## gas-phase oxidative addition IrCp + CH3CH2I → Ir(C2H5)CpI
ωB97X-D3(BJ) results
carbon–iodine distance across the broken bond in the product: 3.29 Å
Mayer bond order (MBO) of the cleaved C–I bond in the product: 0.00
length of the newly formed Ir–C bond in the product: 2.06 Å
Ir-C Mayer BO (bond formed, product): 0.87
length of the newly formed Ir–I bond in the product: 2.63 Å
Ir-I Mayer BO (bond formed, product): 0.80